{"compound": "diamond cubic Si", "space_group": "Fd-3m, cubic", "system": "iron-gallium pair (Fe_i–Ga_Si), charge 0, spin 3/2, about C3v symmetry, nucleus: Si with 4 Si at 2.34 to 2.36 Å, 4.79 Å from the atom with the most spin, mean of 3 alike", "method": "r²SCAN on HSE06 geometries", "Voronoi atomic spin population ρ [electrons]": 0.005}
{"compound": "4H-SiC", "system": "zinc incorporated on the silicon sublattice (ZnSi), 4H polytype, charge +1, spin 3/2, on the hexagonal site of Si, about C3v symmetry, nucleus: C with 4 Si at 1.88 to 1.90 Å, 2.95 Å from the atom with the most spin, mean of 3 alike", "method": "r²SCAN on HSE06 geometries", "Voronoi atomic spin population ρ [electrons]": 0.048}